Computed values

Within LDA, a (10-10)-oriented surface of KBiTe2 (space group R-3m, rhombohedral) (6.5 Å slab) (remark: doubtful: the k-mesh, or the interpolation on it, may be too coarse) is found to have a work function Φ of 3.67 eV.